{"compound": "tetragonal Pt₂CuAl₃", "space_group": "No. 115", "system": "nickel substitutional on platinum, on 1 of 8 sublattice sites", "method": "PBEsol", "density of states within about 0.4 eV of the Fermi energy [states/eV per atom]": 0.399}
{"compound": "hexagonal BaCu₂In", "space_group": "No. 194", "system": "(101̄0) facet, thickness t = 11.7 Å", "method": "PBEsol", "work function φ [eV]": 2.9}
{"compound": "rhombohedral Cd₃InGaO₆", "space_group": "No. 160", "method": "rev-vdW-DF2", "remark": "doubtful: it includes the strain energy of another functional's geometry", "heat of formation [eV atom⁻¹]": -1.4}
{"compound": "tetragonal CdBeZnHgTe₄", "space_group": "No. 82", "method": "HSEsol", "hole effective mass (harmonic mean over directions) [m_e]": 0.224}
{"compound": "NiV2O6", "space_group": "C2/c", "system": "(001) surface, 5.3 Å film", "method": "mBEEF", "EA [eV]": 6.7}
{"compound": "tetragonal CaScPt₂Al", "space_group": "No. 119", "system": "(100) facet, thickness t = 12.5 Å", "method": "PET-MAD-S 1.6 (machine-learned potential)", "surface energy [J m-2]": 1.2}
{"compound": "tetragonal Mn₄Co₃Ni", "space_group": "No. 123", "system": "(110) facet, thickness t = 8.0 Å", "method": "r2SCAN", "remark": "doubtful", "spin polarization near the Fermi level [%]": 14.39}
{"compound": "orthorhombic Ca₂Zn₄Al₃Sn", "space_group": "No. 21", "method": "r2SCAN", "average distance from Sn to its 8 nearest neighbors [Å]": 2.829}
{"compound": "monoclinic Ga₄Se₃S", "space_group": "No. 8", "method": "HSE06+D3(BJ)", "calculated E_gap [eV]": 2.0}
{"compound": "monoclinic In₃SbTe₆", "space_group": "No. 6", "method": "rev-vdW-DF2", "mean atomic volume [Å³ per atom]": 31}
{"compound": "PbCdSn2SeS3", "space_group": "Cm", "method": "PET-MAD-S 1.6 (machine-learned potential)", "remark": "doubtful: the cell and its end members may not have kept one structure", "alloy formation enthalpy from the C2/m parent compounds PbCdSn₂Se₄ and PbCdSn₂S₄ [meV atom⁻¹]": 3.207}
{"compound": "monoclinic Ti₂TaMo₆", "space_group": "No. 12", "system": "neutral molybdenum-site vacancy (14-fold site), 27-atom simulation cell, with respect to the elemental phases", "method": "r2SCAN", "defect formation energy [eV]": 3.7}